Simulation summary

compound  symmetry  system  functional  remark  result
CaF2(111) on BaF2(111)  -  -  r2SCAN+rVV10  -  ideal work of separation 0.406 J m⁻²; shortest film–substrate distance 2.20 Å; interface dipole barrier 0.456 eV
B4 Co1 Fe3  Pm, #6  -  r2SCAN  -  shear elastic modulus 159 GPa; tensile modulus 391 GPa
CdZnTe2(110)/Ru2Si interface  -  -  r2SCAN  -  interfacial energy 1.36 J m⁻²
Te1 Y2 Zn2  R-3m, #166  -  r2SCAN  -  shear elastic modulus 33 GPa; tensile modulus 84 GPa
Al3 Cu1 Pr1  I4mm, #107  -  r2SCAN  -  bulk modulus 89 GPa
N4 Ti1 W3  Pm-3m, #221  -  r2SCAN  -  net magnetic moment μ 0.00 Bohr magnetons per atom
NaBr(110) on InTaO4(110)  -  -  r2SCAN+rVV10  -  ideal work of separation 0.606 J m⁻²; shortest film–substrate distance 2.21 Å; interface dipole barrier -0.444 eV
Na3As(10-10)/Zr3GeO8(103) heterostructure  -  -  r2SCAN+rVV10 with HSE06 band edges  -  valence band offset ΔEv (positive if lower in Zr3GeO8) 3.43 eV; conduction band offset ΔEc (positive if lower in Zr3GeO8) -1.57 eV
Cs1 F7 Y2  Cmmm, #65  -  r2SCAN  -  shear elastic modulus 30 GPa; tensile modulus 79 GPa
NbIr(100) on Bi2O2Te(101), coincidence cell 3  -  -  r2SCAN+rVV10  -  shortest film–substrate distance 1.92 Å; interface dipole barrier 0.561 eV
Al1 Sn1 Ti6  P21/m, #11  non-spin-polarized  r2SCAN  -  ρ_calc 5.22 g/cm^3; atomization energy per atom 4.68 eV/atom; Fermi-level density of states 0.515 per eV per atom
Pa-3 PdSb2(100) on P4/nmm LaOF(001)  -  -  r2SCAN+rVV10  this method failed a lab check: work of separation  ideal work of separation 0.506 J m⁻²